DFT results

phosphorus incorporated on the silicon site surrounded by 2 Ti, 1 Ge and 3 Si (plane 1, site 1) in sample 4 of Si0.5Ge0.5 contacted with amorphous Ti0.50(Si,Ge)0.50 | HSE06 with spin–orbit coupling | impurity segregation energy from the bulk -0.978 eV | electron barrier height shift -0.0464 eV
Ga substituting for Si in atomic plane 4 of the interface between amorphous Ti0.50(Si,Ge)0.50 and Si0.5Ge0.5 (site 1, coordinated by 2 Ge and 2 Si, sample 17) | r2SCAN (VASP, relaxed) | impurity segregation energy from the bulk -0.296 eV | electron barrier height shift 0.823 eV | dopant-induced volume change ΔV -1.14 Å^3
sample 6 of the Si/amorphous Ti0.50Si0.50 junction with Si replaced by Se at site 4 of the film (neighbour shell of 6 Ti and 1 Si) | r2SCAN (VASP, relaxed) | impurity segregation energy from the bulk -2.82 eV | electron barrier height shift -0.0746 eV | dopant-induced volume change ΔV 4.76 Å^3
S for Si in plane 1 (site 3, with 2 Ti and 3 Si as neighbours) at a contact of amorphous Ti0.62Si0.38 on Si, sample 1 | PET-MAD (a learned potential, unrelaxed) | impurity segregation energy from the bulk -1.15 eV
Se for Si in the film (site 6, with 4 Ti and 2 Si as neighbours) at a contact of amorphous Ti0.50(Si,Ge)0.50 on Si0.5Ge0.5, wide sample 10 | r2SCAN (VASP, relaxed) | impurity segregation energy from the bulk -2.14 eV | electron barrier height shift 0.00678 eV | dopant-induced volume change ΔV -2.18 Å^3
In_Si at the a-Pt0.50Si0.50/Si contact (plane 3, site 1, 4 Si neighbours, sample 3) | HSE06 with spin–orbit coupling | impurity segregation energy from the bulk -0.231 eV | electron barrier height shift -0.0332 eV
In_Si at the a-Ti0.33Si0.67/Si contact (plane 4, site 1, 4 Si neighbours, sample 2) | r2SCAN (VASP, relaxed, force limit: 0.01, spin orbit: False) | impurity segregation energy from the bulk -0.122 eV | electron barrier height shift 0.465 eV | dopant-induced volume change ΔV 4.47 Å^3
arsenic incorporated on the silicon site surrounded by 2 Ti, 1 Ge and 2 Si (plane 1, site 3) in sample 1 of Si0.5Ge0.5 contacted with amorphous Ti0.62(Si,Ge)0.38 | PET-MAD (a learned potential, unrelaxed) | impurity segregation energy from the bulk -0.598 eV
As-for-Si substitution in layer 1 of wide a-Ti0.50Si0.50/Si interface sample 6 (site 5, NN: 1 Ti + 4 Si) | r2SCAN (VASP, relaxed) | impurity segregation energy from the bulk -0.452 eV | electron barrier height shift -0.0671 eV | dopant-induced volume change ΔV 0.641 Å^3
sulfur dopant occupying germanium site 3 in atomic plane 1, surrounded by 1 Ti, 2 Ge and 1 Si atoms, in sample 20 of the interface between Si0.5Ge0.5 and amorphous Ti0.50(Si,Ge)0.50 | r2SCAN (VASP, relaxed) | impurity segregation energy from the bulk -2.03 eV | electron barrier height shift -0.189 eV | dopant-induced volume change ΔV 10.4 Å^3